Simulation summary

| Formula | Space group | System | Theory | Remark | Result |
|---|---|---|---|---|---|
| Ba2FeTaO6 | P4/mmm | H substituting for O (next to 2 Fe), 16.7% H | revTPSS | - | density of states within about 0.4 eV of the Fermi level 0.133 states/eV per atom; spin polarisation near the Fermi level -47.91 % |
| Co4Cu3 | P3m1 | Ni substituting for Co (site 8 of 8), 12.5% Ni | r2SCAN meta-GGA | - | density of states within about 0.4 eV of the Fermi level 0.568 states/eV per atom; spin polarisation near the Fermi level -50.13 %; net spin moment of the cell 12.88 μB; largest spin moment on one atom 1.923 μB |
| Nb2S3Se | P3m1 | - | optB88-vdW | doubtful | density of states within about 0.4 eV of the Fermi level 0.693 states/eV per atom |
| Ga$_{2}$LiPd | Fm$\bar{3}$m | Cu-for-Pd substitution (Cu$_\text{Pd}$), 1 of 8 replaced | DFT (PBEsol) | doubtful: the k-mesh, or the interpolation on it, may be too coarse | density of states within about 0.4 eV of the Fermi level 0.239 states/eV per atom |
| Ge$_{2}$MoSi$_{4}$W$_{2}$ | Fmm2 | neutral vacant Si site (Va$_\text{Si}$) (next to 2 Ge, 3 Mo, 3 Si and 2 W), periodic cell with 27 atoms | DFT (PBEsol) | - | density of states within about 0.4 eV of the Fermi level 0.359 states/eV per atom |
| CuZnS2 | P3m1 | neutral Li interstitial, under +2% of biaxial strain in the (0001) plane, 36-atom cell | r2SCAN meta-GGA | - | density of states within about 0.4 eV of the Fermi level 0.445 states/eV per atom |
| tetragonal Si$_{2}$W | - | Sn-for-Si substitution (Sn$_\text{Si}$), biaxial ε$_{∥}$ = +2% on (001), 5.56% Sn | DFT (PBE) | - | density of states within about 0.4 eV of the Fermi level 0.148 states/eV per atom |
| TiNi3-type Pd$_{3}$Th | - | - | DFT (PBEsol) | - | density of states within about 0.4 eV of the Fermi level 0.225 states/eV per atom |
| C$_{4}$GeSi$_{5}$ | Cm | P-for-Si substitution (P$_\text{Si}$) (site 2 of 5), 1 of 15 replaced | rev-vdW-DF2 | - | density of states within about 0.4 eV of the Fermi level 0.134 states/eV per atom |
| CHfN$_{2}$Ti$_{2}$ | Imm2 | neutral vacant Hf site (Va$_\text{Hf}$), periodic cell with 30 atoms | DFT (PBEsol) | - | density of states within about 0.4 eV of the Fermi level 0.271 states/eV per atom |
| CGe$_{3}$Si$_{4}$ | P$\bar{4}$3m | neutral vacant C site (Va$_\text{C}$), periodic cell with 64 atoms | DFT (PBE) | - | density of states within about 0.4 eV of the Fermi level 0.198 states/eV per atom |
| W3MoTe8 | Pm | Sb substituting for Te (site 8 of 8), 1 in 16 | DFT-LDA | - | density of states within about 0.4 eV of the Fermi level 0.311 states/eV per atom |
| IrPtSi$_{2}$ | Pmc2$_{1}$ | - | vdW-DF-C09 | - | density of states within about 0.4 eV of the Fermi level 0.173 states/eV per atom |
| NiRu$_{2}$ | P$\bar{3}$m1 | Ag-for-Ni substitution (Ag$_\text{Ni}$), 25% Ag doping | DFT (PBE) | - | density of states within about 0.4 eV of the Fermi level 1.207 states/eV per atom |
| Pd$_{2}$Zn | Pnma | - | DFT (PBEsol) | - | density of states within about 0.4 eV of the Fermi level 0.340 states/eV per atom |
| CGe$_{7}$ | P$\bar{4}$3m | As-for-C substitution (As$_\text{C}$), 1 of 4 replaced | DFT (PBE) | - | density of states within about 0.4 eV of the Fermi level 0.126 states/eV per atom |